Compound	Space group	System	Functional	Remark	Result	experiment
Li2GeSe3	Imm2	+1% biaxial strain in the (001) plane	DD-RSH-CAM	-	theoretical minimum direct energy gap 2.214 eV	-
ordered Sb2Se0.5S0.5	#2	-	rVV10	-	compression modulus 19 GPa	-
Ru2PtAl3	Cmmm	-	PET-OMat-S (machine-learned potential)	-	cell volume per atom 14 Å3/atom	-
Au6Sb3Te2Se	Cm	-	GGA-PBEsol	-	E_f 0.0 eV/atom	-
Al2PtCu	#65	-	N12	-	lowest zone-center optical phonon frequency (negative if imaginary) 110.5 cm-1	-
Rb2HgSe2	I4/mmm	-	GGA-PBEsol	-	cell volume per atom 41 Å3/atom	-
W2IrPt	P4/mmm	-	OFR2	-	E_f -0.2 eV/atom	-
TiNbTaSi6	#3	-	rev-vdW-DF2	doubtful: it includes the strain energy of another functional's geometry	E_f -0.5 eV/atom	-
AlGa2N2As	#156	-	GGA-PBEsol	-	density of electronic states g(E) within roughly 0.2 eV on either side of the Fermi level 0.186 states/eV per atom; intraband plasma frequency ωp (isotropic average) 3.416 eV; basal-plane Drude plasma energy ħω_p 3.614 eV; product of resistivity and electron mean free path, averaged over directions 27.35 10⁻¹⁶ Ω m²; (ρλ)_ab 25.53 10⁻¹⁶ Ω m²	-
Pd9AlIn2	Immm	+0.8% biaxial strain in the (001) plane	GGA-PBEsol	-	density of electronic states g(E) within roughly 0.4 eV on either side of the Fermi level 0.575 states/eV per atom; E(ε) − E(0) 1.131 meV/atom; average of the two in-plane principal stresses (tension taken as positive) 1.397 GPa	-
Al2InCu3	#123	-	HSE12s	-	theoretical Eg 0.0 eV	-
Cu6Sc3In2Mg	#71	-	GGA-PBEsol	-	longitudinal sound velocity vl (polycrystalline) 4.947 km/s; transverse elastic wave velocity in the polycrystal 2.639 km/s; θD from the mean sound velocity 350.4 K	-
LuMn2O6	P-31m	-	BLYP	-	theoretical Eg 0.0 eV	-
InLuFr2I6	#225	-	r²SCAN	without LO-TO splitting	maximum zone-center phonon frequency (no LO-TO splitting) 128 cm-1	-
zinc molybdate	#13	+1.5% uniaxial strain along [001]	GGA-PBEsol	-	theoretical minimum direct energy gap 2.174 eV	unstrained ZnMoO4 (wolframite, P2/c): band gap = 3.22 eV
ZnRbP	#194	on the lattice of KZnP	r2SCANh	-	theoretical Eg 1.7 eV	-